Simulation summary

Task: estimate the r2SCAN meta-GGA result for Y3Si6N11 (space group P4bm) (+1.5% biaxial strain in the (001) plane).
Answer: calculated band gap 3.44 eV

Task: estimate the DFT (PBEsol) result for tetragonal indium tantalate (space group P-4m2, No. 115) (pressure: 2 GPa).
Answer: calculated band gap 2.72 eV

Task: estimate the DFT (PBEsol) result for trigonal Al3NPAs (space group P3m1, No. 156) (in the Ga3NPAs lattice).
Answer: calculated band gap 0.00 eV

Task: estimate the r2SCAN meta-GGA result for rhombohedral MgPbZn4S6 (space group R3m, No. 160).
Answer: calculated band gap 0.91 eV